DFT-r2SCAN predicts that CuSc₃O (Cmcm, No. 63) has a ΔH_f of -1.4 eV per atom.
DFT-r2SCAN gives Ag₂BaSiSe₂Te₂ (Fmm2, No. 42) a ΔH_f of -0.8 eV per atom.
PET-OMat-S (machine-learned potential) gives Ni₄Pt₄CoFe (P4mm, No. 99) a ΔH_f of -0.1 eV per atom.
vdW-DF3-opt2 predicts that Pd₄Nb (I4/m, No. 87) (remark: doubtful: it includes the strain energy of another functional's geometry) has a ΔH_f of -0.4 eV per atom.
DFT-HSE06 gives Y2Ni2AlGa3 (Cm) a ΔH_f of -0.7 eV per atom.
r²SCAN+D3(BJ) gives CdI₂ (cadmium iodide) (P3̄m1, No. 164) a ΔH_f of -1.0 eV per atom. In experiments on CdI2 (CdI2 type, P-3m1), the formation enthalpy is -203 kJ/mol.
PET-MAD-S 1.6 (machine-learned potential) predicts that PtIr₂ (I4/mmm, No. 139) has a ΔH_f of 0.0 eV per atom.
mBEEF gives CsRbO2Cl (Cm) (remark: doubtful: it includes the strain energy of another functional's geometry) a ΔH_f of -1.4 eV per atom.
BLYP predicts that Ti2NbNi3Cu3Al3 (Imm2) (remark: doubtful: it includes the strain energy of another functional's geometry) has a ΔH_f of -0.4 eV per atom.
DFT-PBEsol gives Hg₃ZnS₄ (P6₃mc, No. 186) a ΔH_f of -0.3 eV per atom.
MACE-MPA-0 (machine-learned potential) gives HfAu4Hg (C2/m) (remark: doubtful: it relaxed to a cell whose proportions differ from the given one's by over 8%) a ΔH_f of -0.3 eV per atom.
DFT-r2SCAN predicts that SrAgCu2 (R3m) has a ΔH_f of -0.1 eV per atom.
DFT-PBEsol predicts that BaSrHgBi2 (Cmc21) has a ΔH_f of -0.8 eV per atom.
DFT-PBEsol predicts that Bi₂SnCd (I4̄2d, No. 122) has a ΔH_f of 0.1 eV per atom.
DFT-PBEsol gives Ag₃CuCa₄Te₄F₄ (I4̄2m, No. 121) a ΔH_f of -1.9 eV per atom.
DFT-PBEsol predicts that Sn₂BaTe₃ (P1̄, No. 2) has a ΔH_f of -0.7 eV per atom.
PET-OMat-S (machine-learned potential) gives Ir₂RuW₃ (P4/mmm, No. 123) a ΔH_f of -0.2 eV per atom.
WC gives SnMg₄Se₂STe₂ (Pm, No. 6) (remark: doubtful: it includes the strain energy of another functional's geometry) a ΔH_f of -0.9 eV per atom.
MACE-MPA-0 (machine-learned potential) predicts that gudmundite (FeSbS) has a ΔH_f of -0.4 eV per atom.
rev-vdW-DF2 gives Zr4I8Br3Cl (Cm) a ΔH_f of -1.4 eV per atom.
DFT (LDA) gives ZnMgCd₆S₆Se₂ (Fmm2, No. 42) a ΔH_f of -0.8 eV per atom.
DFT-PBEsol predicts that Sn₂SbTeSe₃ (C2, No. 5) has a ΔH_f of -0.3 eV per atom.
vdW-DF3-opt1 predicts that Ag₂SiSeTe₂ (Cmc2₁, No. 36) (remark: doubtful: it includes the strain energy of another functional's geometry) has a ΔH_f of 0.0 eV per atom.
PET-OMat-S (machine-learned potential) gives InPtZr (F4̄3m, No. 216) a ΔH_f of -0.7 eV per atom.
LAK gives SrAsO₃ (C2/m, No. 12) (remark: doubtful: it includes the strain energy of another functional's geometry) a ΔH_f of -2.1 eV per atom.
DFT-PBEsol predicts that W₂CdZnSe₈ (P2, No. 3) has a ΔH_f of -0.2 eV per atom.
DFT (LDA) gives Pd₃NiY₄Si₂ (Cm, No. 8) (remark: doubtful: it includes the strain energy of another functional's geometry) a ΔH_f of -0.9 eV per atom.
DFT (LDA) predicts that W₈Ta₂Ti (C2/m, No. 12) (remark: doubtful: it includes the strain energy of another functional's geometry) has a ΔH_f of -0.1 eV per atom.
PET-OMAD-S (machine-learned potential) gives MgHf5N6 (C2/m) a ΔH_f of -1.8 eV per atom.
OFR2 gives Zr4RuAlC2 (P-6m2) (remark: doubtful: it includes the strain energy of another functional's geometry) a ΔH_f of -0.6 eV per atom.
r²SCAN+D3(BJ) gives Pt₄V₃Ta (Fmm2, No. 42) a ΔH_f of -0.6 eV per atom.
DFT-r2SCAN gives Ir₂Ba₂BGe₂ (C2/m, No. 12) a ΔH_f of -0.7 eV per atom.